rhombohedral Zr$_{3}$O (#167) (cell parameters taken from Zr$_{3}$N) was studied in r²SCAN, where its mean distance to the nearest neighbour equals 2.279 Å and its mean distance from the O site to its 6 nearest neighbours equals 2.279 Å.

monoclinic Al$_{4}$N$_{3}$P (#8) (under +0.75% shear between [010] and [100]) was studied in HSE06, where its mean distance to the nearest neighbour equals 1.955 Å, its shortest distance from P to its first shell of neighbours equals 2.188 Å and its longest distance from P to its first shell of neighbours equals 2.230 Å.

tetragonal Ni$_{2}$CuSi (#140) (cell parameters taken from PtNi$_{2}$Si) was studied in r²SCAN, where its mean distance to the nearest neighbour equals 2.373 Å and its mean distance from the Cu site to its 12 nearest neighbours equals 2.589 Å.

orthorhombic BiLi$_{2}$Rb (#59) (cell parameters taken from CsLi$_{2}$Bi) was studied in HSE06, where its mean distance to the nearest neighbour equals 3.090 Å and its mean distance from the Rb site to its 12 nearest neighbours equals 4.031 Å.

Within r²SCAN, trigonal Ti$_{2}$CO (#164) (cell parameters taken from Ti$_{2}$CN) is found to have a mean distance to the nearest neighbour of 2.096 Å and a mean distance from the O site to its 6 nearest neighbours of 2.158 Å.

tetragonal BiAgOTe (#129) (under +1.5% shear between [001] and [110]) was studied in r²SCAN, where its mean distance to the nearest neighbour equals 2.619 Å, its shortest distance from Ag to its first shell of neighbours equals 2.878 Å and its longest distance from Ag to its first shell of neighbours equals 2.913 Å.

Within r²SCAN, monoclinic Sn$_{3}$TiS$_{6}$Se$_{2}$ (#12) (cell parameters taken from HfSn$_{3}$S$_{6}$Se$_{2}$) is found to have a mean distance to the nearest neighbour of 2.548 Å and a mean distance from the Ti site to its 6 nearest neighbours of 2.534 Å.

Within r²SCAN, orthorhombic PbSnGa$_{2}$Sr$_{3}$ (#44) (cell parameters taken from Sr$_{3}$Ga$_{2}$SnGe) is found to have a mean distance to the nearest neighbour of 2.895 Å and a mean distance from the Pb site to its 2 nearest neighbours of 2.705 Å.

monoclinic Pb$_{6}$SSe$_{5}$ (#12) (+1% (100) biaxial strain, out-of-plane dimension fixed) was studied in HSE06, where its mean distance to the nearest neighbour equals 3.056 Å, its shortest distance from Se to its first shell of neighbours equals 3.080 Å and its longest distance from Se to its first shell of neighbours equals 3.152 Å.

Within r²SCAN, cubic AlSrO$_{3}$ (#221) (under +4.5% shear between [110] and [001]) is found to have a mean distance to the nearest neighbour of 2.048 Å, a shortest distance from Al to its first shell of neighbours of 1.899 Å and a longest distance from Al to its first shell of neighbours of 1.899 Å.

Within r²SCAN, AuIn (P4/nmm) is found to have a mean distance to the nearest neighbour of 2.782 Å, a lattice constant a of 3.960 Å, a lattice constant c of 5.581 Å and a mean distance from the In site to its 10 nearest neighbours of 3.118 Å.

Within r²SCAN, rhombohedral FeLaO$_{3}$ (uniaxial [0001] strain of -3%, laterally clamped) is found to have a mean distance to the nearest neighbour of 2.074 Å, a shortest distance from Fe to its first shell of neighbours of 1.990 Å and a longest distance from Fe to its first shell of neighbours of 1.990 Å.